* gamma-MoC in P-6m2: DFT (r2SCAN) volume 10.3 Å³ per atom